Simulation summary

The band of the O-H stretch of hydrogen-bonded OH bonded to Hf and Si (one mode per cell) at the reacting site after the step Hf-O-H* + InMe3 → Hf-O-InMe2* + CH4 (earlier: HfCl4 binds at O-H and loses Cl as HCl, then H2O replaces the grafted group's Cl with OH, releasing HCl (three times)) on α-cristobalite SiO2(101) with 4.9 single silanols per nm² (1.6 nm² cell) was studied in PBEsol (remark: not checked against measurements; noisy force constants; the product may have lower forms; rough, from few k-points), where its infrared intensity per cell, sum of the two in-plane polarizations equals 340 km/mol. Within r2SCAN+rVV10, the band of the torsion of SiH bonded to Si (mixed with the bend of H bonded to two Si; one mode per cell) at the reacting site after the step SiH2CH3* → SiH* + CH4(g) (at two bonded surface atoms (Si-SiH2CH3 and Si-H)) on otherwise H-covered Si(110) (1.3 nm² cell) (remark: not checked against measurements; the product may have lower forms) is found to have an I_IR per cell (E ⊥ surface) of 1.3 km/mol. The band of the symmetric C-H stretch of CH3 bonded to N (the higher in wavenumber of 2 such; one mode per cell) at the reacting site after the step N-H* + Hf(NMe2)4 → N-Hf(NMe2)3* + HNMe2 on amorphous Si3N4 with 4.3 NH2/nm² and 4.3 NH/nm² (cell area 1.2 nm²) was studied in r2SCAN+rVV10 (remark: not checked against measurements; one small patch, and a learned potential made the glass; the product may have lower forms), where its I_IR per cell (E ⊥ surface) equals 24 km/mol.